1. Y₄ZrAs₅ [I4/m, #87]: r2SCAN meta-GGA number of 4d electrons per yttrium atom in filled states 2.0, number of 4d electrons per zirconium atom in filled states 2.8, normalized first moment of the occupied Zr 4d projected density of states about EF -3.11 eV, number of 4s electrons per arsenic atom in filled states 1.5, normalized first moment of the occupied As 4s projected density of states about EF -11.08 eV, number of 4p electrons per arsenic atom in filled states 3.9
2. RbLaBe₂F₈ [R-3, #148]: r2SCAN meta-GGA Bader volume averaged over Rb sites 24.4 Å³, Bader volume averaged over La sites 19.1 Å³, Bader volume averaged over Be sites 1.3 Å³, Bader volume averaged over F sites 15.9 Å³
3. NaMgP [P4/nmm, #129]: r2SCAN meta-GGA bulk modulus B 41 GPa
4. CsNaFeBr₄ [P-1, #2]: r²SCAN+U+rVV10 shifted to the HSE06 gap refractive index extrapolated to infinite wavelength 1.74, ε_inf 3.02, refractive index at 589 nm 1.77, Δn(λ → ∞) 0.031, optical anisotropy Δn (589 nm) 0.034, Abbe number Vd 30
5. Ag₂NpBr₅ [P1, #1]: r²SCAN+rVV10 calculated minimum direct band gap 1.78 eV, calculated band gap including spin-orbit coupling 1.60 eV
6. Hf₂RuPt [Cmcm, #63]: r2SCAN meta-GGA 450 nm reflectance 47 %, 550 nm reflectance 51 %, 633 nm reflectance 55 %, 650 nm reflectance 54 %
7. Hg₃GeS₂F₆ [P-3m1, #164]: r²SCAN+rVV10 energy offset between the first and second valence bands 0.00 eV
8. La₂MgCoBi [P4/mmm, #123]: r²SCAN+rVV10 minimum Mg–Co interatomic distance 2.50 Å, minimum La–Co interatomic distance 2.58 Å, minimum La–Bi interatomic distance 3.59 Å
9. HfVRu₂ [Fm-3m, #225]: r2SCAN meta-GGA L* 81, a* (CIELAB colour) 1, yellowness (b*) -1, CIELAB chroma C* 1
10. LaBi2TaO7 [Imma]: r²SCAN shifted to the HSE06 gap + spin-orbit coupling calculated optical absorption onset relative to Eg 0.35 eV, direct-transition absorption onset at α = 10 × 10⁴ cm⁻¹ 3.58 eV, α at 589 nm (direct transitions only) 0.00 per μm, maximum theoretical PV efficiency for a 0.5-micrometer-thick absorber (direct absorption only) 10.8 %
11. Ba₂BePuS₅ [Cmc2₁, #36]: HSE06 hybrid DFT calculated minimum direct band gap 1.67 eV
12. Ca₃PuO₆ [R-3, #148]: r2SCAN meta-GGA calculated VBM–CBM gap 0.95 eV